Task: estimate the r²SCAN result for a (100) slab of orthorhombic lithium superoxide (LiO2) in Pbca (slab thickness = 7.7 Å).
Answer: work function 5.70 eV